{"formula": "V_O + 2 N (replacing 2 O beside the vacancy) near the a-InGaZnO4/a-SiO2 interface (model no. 2)", "case": "2.3 Å into the amorphous InGaZnO4 from interface 1", "xc": "HISS", "remark": "one site in one model; the glass itself may hold the carrier; a nearby site is lower; a lower state of another sort isn't counted; the defect moves or rebonds away from this site; includes a wider rearrangement of the stack; an unsure charge correction; its depth differs with its charge; the same calculation in HSE06 missed its lab check", "transition level above valence band of amorphous InGaZnO4 (+4/0) [eV]": 2.68}
{"formula": "O vacancy with 2 of its neighboring O swapped for 2 N, near the a-Al2O3/a-InGaZnO4 interface", "case": "1.2 Å into the amorphous Al2O3 from interface 1", "xc": "HISS", "remark": "one site in one model; a metastable level in HSE06; includes a wider rearrangement of the stack; the same calculation in HSE06 missed its lab check", "transition level above valence band of amorphous InGaZnO4 (+1/0) [eV]": 2.24}
{"formula": "V_O + 2 F near the a-HfO2/a-InGaZnO4 interface", "case": "0.0 Å into the amorphous HfO2 from interface 1", "xc": "TASK", "remark": "one site in one model; includes a wider rearrangement of the stack; the same calculation in HSE06 missed its lab check", "transition level above valence band of amorphous InGaZnO4 (+2/0) [eV]": 0.98}